Task: estimate the LAK on r2SCAN geometries result for a Ga atom (bonded to 4 O; 3.79 Å from the defect) at interstitial H (charge +1; as a hydroxyl; nearest metals Zn at 2.3 Å, Zn at 2.4 Å, Ga at 2.5 Å, Zn at 2.8 Å and Zn at 3.0 Å) in amorphous gallium-zinc oxide (1:2 Ga:Zn) (remark: such values missed their lab check; a learned potential made the glass).
Answer: ⁷¹Ga quadrupolar coupling constant C_Q 22.9 MHz

Q: What does r2SCAN ΔSCF on r2SCAN+rVV10 geometries give for a C atom (bonded to 3 H and C; C-C 1.49 Å) of intact adsorbed acetylacetone (enol) on bare β-Ga2O3 (010) surface (coverage 0.73 per nm²) (remark: not checked against measurements; the surface is metastable, as it has a lower form; at best metastable, as a reacted form is lower; a bond of the surface opens)?
A: The C 1s core-level shift (CLS) referenced to the C atom bonded to 3 H and one C, 1.50 Å from the adjacent heavy atom, in an isolated acetylacetone molecule is -0.06 eV, the initial-state part of the C 1s shift (relative to C bonded to 3 H and C in gaseous Hacac, 1.50 Å from its heavy neighbour) is 1.00 eV and the final-state (screening) part of the C 1s shift (relative to C bonded to 3 H and C in gaseous Hacac, 1.50 Å from its heavy neighbour) is -1.06 eV.

Task: estimate the HSE06 hybrid DFT result for Re on Zn's site in wurtzite ZnO (P63mc) (charge +3, spin 1, about C3v symmetry, nucleus: Zn with 4 O at 1.95 to 2.09 Å, 3.46 Å from the atom with the most spin, mean of 3 alike) (remark: the isotropic part lacks core polarization).
Answer: principal component of A(⁶⁷Zn) with the smallest absolute value 3.83 MHz, ⁶⁷Zn HFC tensor eigenvalue of intermediate magnitude 3.92 MHz and principal component of A(⁶⁷Zn) with the largest absolute value 5.05 MHz

Q: What does r2SCAN with HSE06 band edges give for Y substituting for C in Si2CN4 (Aea2, No. 41) (remark: a further charge may be stable; this method missed its lab check)?
A: The maximum stable charge state is 3 e and the lower limit of the stable charge states is -1 e.

Q: What does harmonic transition-state theory on rev-vdW-DF2 give for the reaction Ir(EtCp)(chd)* → Ir(cyclo[CH2CHCHCHCHCH])(EtCp)* + H* on Ir(100) (chd: 1,3-cyclohexadiene) (remark: this method missed its lab check on barriers; an adsorbate's ring lies on the surface, and has nearly left its metal)?
A: The base-10 logarithm of the per-site reverse rate constant in s⁻¹ at 300 °C and unit coverages is -27.2.

Task: estimate the PBEsol on HSE06 geometries result for Pd on Si's site in 4H-SiC (P63mc) (4H polytype, charge -2, spin 1, on the hexagonal site of Si, about C3v symmetry) (remark: the ground state is unsure).
Answer: N↑ − N↓ summed over all C atoms 1.07 electrons, N↑ − N↓ summed over all Pd atoms 0.64 electrons and N↑ − N↓ summed over all Si atoms 0.29 electrons

Q: What does HISS give for interstitial O near the Si(110)/SiO2 interface (4.8 Å into the amorphous SiO2 from interface 1, bonded to 2 Si at charge 0, bonded to 2 Si at charge -2, Fermi level at the VBM of Si, against O2 molecules) (remark: one site in one model; the defect moves or rebonds away from this site; not checked against measurements)?
A: The ΔHf (q = 0) is 1.29 eV.

Task: estimate the rev-vdW-DF2 on r2SCAN+rVV10 geometries result for Pb single atom on a free-standing 1H-MoS2 monolayer with a single O-for-S substitution in the top S layer (remark: the same calculation in r2SCAN+rVV10 missed its lab check).
Answer: Eb at the lowest-energy site, relative to the free atom (positive = bound) 1.37 eV, penetration transition-state energy vs. free atom 5.64 eV, energy of the most strongly bound site measured from the adatom state on the pristine sheet -0.20 eV and energy difference between the penetration transition state and an adatom on the pristine sheet, positive if the transition state is higher 6.81 eV

Q: What does HSE06 hybrid DFT give for vanadium substituting for B in BN (F-43m, No. 216) (charge 0, spin 1, about Td symmetry, nucleus: B with 4 N at 1.56 Å, 3.61 Å from the atom with the most spin, mean of 6 alike) (remark: in a test radical the isotropic part was over 25% off the all-electron value)?
A: The isotropic hyperfine parameter a for ¹¹B is 0.12 MHz and the axial part b of the boron-11 hyperfine tensor (where A∥ = a + 2b) is 0.57 MHz.

Task: estimate the r2SCAN on HSE06 geometries result for N on O's site next to N on O's site in hexagonal La2O3 (P-3m1) (charge +3, spin 1/2, on the O site with 4 La at a mean 2.39 Å and the O site with 4 La at a mean 2.39 Å, about Ci symmetry, nucleus: La with 6 O at 2.34 to 2.64 Å and 1 N at 2.99 Å, 2.99 Å from the atom with the most spin, mean of 2 alike).
Answer: Voronoi spin population of the atom 0.000 electrons

Q: What does PBEsol on HSE06 geometries give for Si on Hf's site next to Si on Hf's site in HfSiO4 (I41/amd) (charge +3, spin 3/2, about C1 symmetry, nucleus: Si with 4 O at 1.60 to 1.67 Å, part of the defect, 4.03 Å from the atom with the most spin) (remark: the isotropic part lacks core polarization)?
A: The isotropic ²⁹Si hyperfine parameter A_iso is 0.19 MHz and the anisotropic part b of the silicon-29 hyperfine interaction (where A∥ = a + 2b) is -0.14 MHz.

Q: What does BEEF-vdW on rev-vdW-DF2 geometries give for an ordered monolayer of the phosphonic acid C18H39O3P (R-PO(OH)2 → RPO3H* + H*, R = octadecyl, H* on a surface anion) on bare tetragonal SrTiO3(001), TiO2-ended (remark: not checked against measurements; a small difference, which magnifies errors)?
A: The energy change per molecule added on taking the packing density from 2.20 to 3.30 per nm² (negative if energy is released) is -4.0 eV and the energy change per molecule added on taking the packing density from 3.30 to 4.95 per nm² (negative if energy is released) is -1.1 eV.